According to derived from G0W0 with the Bethe-Salpeter equation (from r2SCAN), AcRbS2 (R-3m, #166) has a calculated mismatch between the optical gap and 3.9 eV of 0.11 eV.

At the derived from G0W0 with the Bethe-Salpeter equation (from r2SCAN) level, BaH4N2 (I41/amd, #141) shows a calculated mismatch between the optical gap and 3.9 eV of 0.00 eV.